First-principles data

- Rh₅IrGa₆ (Immm, no. 71): r²SCAN interband imaginary permittivity ε″ at 0.5 eV 18, interband imaginary permittivity ε″ at 0.75 eV 19, interband imaginary permittivity ε″ at 1 eV 21, interband imaginary permittivity ε″ at 1.25 eV 21, interband imaginary permittivity ε″ at 1.5 eV 17, interband imaginary permittivity ε″ at 2 eV 15
- Mg₆Rh₅Pt (Immm, no. 71): r²SCAN interband imaginary permittivity ε″ at 3 eV 8.0, interband imaginary permittivity ε″ at 5 eV 5.8
- LaMg₃Al₈ (P3m1, no. 156): r²SCAN interband imaginary permittivity ε″ at 3 eV 12, interband imaginary permittivity ε″ at 5 eV 3.3
- Sc₂ZrAs₂ (P4/mbm, no. 127): r²SCAN interband imaginary permittivity ε″ at 3 eV 14, interband imaginary permittivity ε″ at 5 eV 11
- CaNiAuSi₂ (I-4m2, no. 119): r²SCAN interband imaginary permittivity ε″ at 0.5 eV 43, interband imaginary permittivity ε″ at 0.75 eV 33, interband imaginary permittivity ε″ at 1 eV 25, interband imaginary permittivity ε″ at 1.25 eV 16, interband imaginary permittivity ε″ at 1.5 eV 11, interband imaginary permittivity ε″ at 2 eV 8.3
- Y₂SnSe (I4₁/amd, no. 141): r²SCAN+rVV10 interband imaginary permittivity ε″ at 3 eV 9.2, interband imaginary permittivity ε″ at 5 eV 6.6
- Cu₃Zn₁₃ (Amm2, no. 38): r²SCAN interband imaginary permittivity ε″ at 3 eV 18, interband imaginary permittivity ε″ at 5 eV 3.7
- AgAuAl (I4mm, no. 107): r²SCAN interband imaginary permittivity ε″ at 3 eV 11, interband imaginary permittivity ε″ at 5 eV 3.9
- NaAg2BiO4 (P4/nmm): r²SCAN interband imaginary permittivity ε″ at 3 eV 4.0, interband imaginary permittivity ε″ at 5 eV 3.2
- CeZnGe (P6₃/mmc, no. 194): r²SCAN interband imaginary permittivity ε″ at 3 eV 15, interband imaginary permittivity ε″ at 5 eV 10
- NbPt3 (Pmmn): r²SCAN interband imaginary permittivity ε″ at 0.5 eV 37, interband imaginary permittivity ε″ at 0.75 eV 31, interband imaginary permittivity ε″ at 1 eV 31, interband imaginary permittivity ε″ at 1.25 eV 30, interband imaginary permittivity ε″ at 1.5 eV 31, interband imaginary permittivity ε″ at 2 eV 29
- Y₈GeP₃Te₃ (R-3m, no. 166): r²SCAN+rVV10 interband imaginary permittivity ε″ at 3 eV 9.3, interband imaginary permittivity ε″ at 5 eV 8.6
- Hf₆ON₂ (P-31m, no. 162): r²SCAN interband imaginary permittivity ε″ at 3 eV 11, interband imaginary permittivity ε″ at 5 eV 8.6
- Hf4CTe5 (C2/m): r²SCAN interband imaginary permittivity ε″ at 0.5 eV 20, interband imaginary permittivity ε″ at 0.75 eV 18, interband imaginary permittivity ε″ at 1 eV 13, interband imaginary permittivity ε″ at 1.25 eV 8.9, interband imaginary permittivity ε″ at 1.5 eV 7.5, interband imaginary permittivity ε″ at 2 eV 8.1
- TiAg₃ (P4/nmm, no. 129): r²SCAN interband imaginary permittivity ε″ at 0.5 eV 57, interband imaginary permittivity ε″ at 0.75 eV 46, interband imaginary permittivity ε″ at 1 eV 53, interband imaginary permittivity ε″ at 1.25 eV 33, interband imaginary permittivity ε″ at 1.5 eV 26, interband imaginary permittivity ε″ at 2 eV 19
- MgPtTe₂ (Immm, no. 71): r²SCAN+rVV10 interband imaginary permittivity ε″ at 3 eV 11, interband imaginary permittivity ε″ at 5 eV 9.6
- LaPd₂Au (Pmma, no. 51): r²SCAN interband imaginary permittivity ε″ at 3 eV 13, interband imaginary permittivity ε″ at 5 eV 7.0
- Ti₅Sn₂P₂ (Cmce, no. 64): r²SCAN interband imaginary permittivity ε″ at 0.5 eV 60, interband imaginary permittivity ε″ at 0.75 eV 53, interband imaginary permittivity ε″ at 1 eV 47, interband imaginary permittivity ε″ at 1.25 eV 33, interband imaginary permittivity ε″ at 1.5 eV 25, interband imaginary permittivity ε″ at 2 eV 17
- LaMgBi₂ (P4/mmm, no. 123): r²SCAN+rVV10 interband imaginary permittivity ε″ at 3 eV 13, interband imaginary permittivity ε″ at 5 eV 7.8
- HfNbNi₆ (P-6m2, no. 187): r²SCAN interband imaginary permittivity ε″ at 3 eV 17, interband imaginary permittivity ε″ at 5 eV 9.8
- La₂Rh₂Zn (P4/mbm, no. 127): r²SCAN interband imaginary permittivity ε″ at 3 eV 14, interband imaginary permittivity ε″ at 5 eV 8.3
- CaPdZn2Ge (Imm2): r²SCAN interband imaginary permittivity ε″ at 3 eV 7.5, interband imaginary permittivity ε″ at 5 eV 6.4
- Pt₂InGa (Pmmn, no. 59): r²SCAN interband imaginary permittivity ε″ at 3 eV 12, interband imaginary permittivity ε″ at 5 eV 8.1
- ScTi2Pd9 (P4/mmm): r²SCAN interband imaginary permittivity ε″ at 0.5 eV 2.9, interband imaginary permittivity ε″ at 0.75 eV 3.2, interband imaginary permittivity ε″ at 1 eV 14, interband imaginary permittivity ε″ at 1.25 eV 33, interband imaginary permittivity ε″ at 1.5 eV 44, interband imaginary permittivity ε″ at 2 eV 45
- La₂Sn (I4/mmm, no. 139): r²SCAN interband imaginary permittivity ε″ at 0.5 eV 42, interband imaginary permittivity ε″ at 0.75 eV 43, interband imaginary permittivity ε″ at 1 eV 34, interband imaginary permittivity ε″ at 1.25 eV 31, interband imaginary permittivity ε″ at 1.5 eV 25, interband imaginary permittivity ε″ at 2 eV 22
- TaNbGaC (P-6m2, no. 187): r²SCAN interband imaginary permittivity ε″ at 0.5 eV 28, interband imaginary permittivity ε″ at 0.75 eV 27, interband imaginary permittivity ε″ at 1 eV 25, interband imaginary permittivity ε″ at 1.25 eV 23, interband imaginary permittivity ε″ at 1.5 eV 20, interband imaginary permittivity ε″ at 2 eV 16
- Y₃Zn₉Ge₂ (Immm, no. 71): r²SCAN interband imaginary permittivity ε″ at 0.5 eV 65, interband imaginary permittivity ε″ at 0.75 eV 48, interband imaginary permittivity ε″ at 1 eV 45, interband imaginary permittivity ε″ at 1.25 eV 34, interband imaginary permittivity ε″ at 1.5 eV 28, interband imaginary permittivity ε″ at 2 eV 23
- Zr₄AuGaC₂ (P-6m2, no. 187): r²SCAN interband imaginary permittivity ε″ at 3 eV 15, interband imaginary permittivity ε″ at 5 eV 9.3
- TiTaMo6 (P4/mmm): r²SCAN interband imaginary permittivity ε″ at 3 eV 21, interband imaginary permittivity ε″ at 5 eV 20
- CeRh₂Si₂ (I4/mmm, no. 139): r²SCAN interband imaginary permittivity ε″ at 3 eV 12, interband imaginary permittivity ε″ at 5 eV 7.8
- Hf₅ZrIn₆ (Immm, no. 71): r²SCAN interband imaginary permittivity ε″ at 0.5 eV 26, interband imaginary permittivity ε″ at 0.75 eV 19, interband imaginary permittivity ε″ at 1 eV 12, interband imaginary permittivity ε″ at 1.25 eV 13, interband imaginary permittivity ε″ at 1.5 eV 19, interband imaginary permittivity ε″ at 2 eV 18
- YAu₃ (P6₃/mmc, no. 194): r²SCAN interband imaginary permittivity ε″ at 3 eV 6.0, interband imaginary permittivity ε″ at 5 eV 8.3